Computed values

Q: What does HSE06 give for tetragonal Nb2Ge3 in No. 139?
A: The formation enthalpy is -0.23 eV atom⁻¹.

Q: What does LDA give for cubic ZrAuCu4 in No. 216 (remark: doubtful: it includes the strain energy of another functional's geometry)?
A: The formation enthalpy is -0.30 eV atom⁻¹.